Calculated properties

[TASK] Ge-Ge + H complex at a regular bond near the GeO₂/Ge(001) interface, z = 1.1 Å into Ge, with z = 0 at interface 1 (remark: one site in one model; one charge is only metastable; the passivant doesn't stay bonded at the defect; the defect moves or rebonds away from this site; includes a wider rearrangement of the stack; the same calculation in HSE06 missed its lab check): transition level above valence band of Ge (+1/0) = -0.18 eV, transition level above valence band of Ge (+1/-1) = -0.13 eV, transition level above valence band of Ge (0/-1) = -0.09 eV
[r2SCAN] interstitial hydrogen near the interface between HfO₂ and Ge(001), 1.2 Å into the Ge from interface 2, the lower (001) face of Ge against HfO2, bonded to 1 O at charge +1, bonded to 1 O at charge -1 (remark: one site in one model; one charge is only metastable; includes a wider rearrangement of the stack; the H stays a proton, with its electrons on the stack's own atoms; its depth differs with its charge; the same calculation in HSE06 missed its lab check): transition level above valence band of Ge (+1/-1) = 0.39 eV
[HISS] hydrogen–oxygen-vacancy complex in the vicinity of the Ge(001)–Al₂O₃ interface, depth 0.4 Å into a-Al₂O₃ above interface 1, the upper Ge(001) face (remark: one site in one model; a metastable level in HSE06; includes a wider rearrangement of the stack; its rebonding leaves an atom further out short of a bond; the same calculation in HSE06 missed its lab check): transition level above valence band of Ge (0/-1) = 0.25 eV
[HISS] interstitial H near the interface of pseudomorphic Ge on Si(001), 7.3 Å on the Ge side of interface 1, coordinated by 2 Ge at charge +1 and by 1 Ge at charge -1 (remark: one site in one model; a metastable level in HSE06; a charge may be bound only by the small cell; the same calculation in HSE06 missed its lab check): transition level above valence band of Ge (+1/0) = 0.45 eV